DFT results

DD-PBE0 on HSE06 geometries run on cubic boron nitride (BN) (F-43m), complex of a nitrogen vacancy and silicon substituting for boron (V_N–Si_B), charge 0, spin 1, about C3v symmetry finished: total spin population on the B atoms = 1.23 electrons, total spin population on the N atoms = 0.41 electrons, total spin population on the Si atoms = 0.36 electrons